Simulation summary

According to r²SCAN+rVV10, C4H14N16O2 (P-1) has a me* of 36.00 m_e. According to r²SCAN, Pb2RhF7 (P21/c) has a me* of 2.90 m_e.